Simulation summary

We ran RPBE on a Si dangling bond backed by three C near the nitrided SiO₂/4H-SiC interface on the polar faces (0.7 Å into the 4H-SiC from interface 1, the Si face, (0001), of 4H-SiC against nitrided SiO2, total charge 0, reaction: Si• + H2O → Si-OH + H) (remark: one path at one site in one model; the bonds that change differ from those named; not checked against measurements) and found that its energy change from the isolated neutral dangling bond and gaseous H₂O to the initial state is 0.37 eV, its E_TS relative to neutral DB + H₂O(g) is 1.19 eV and its energy of the final state with respect to the neutral dangling bond plus free H₂O is 0.69 eV.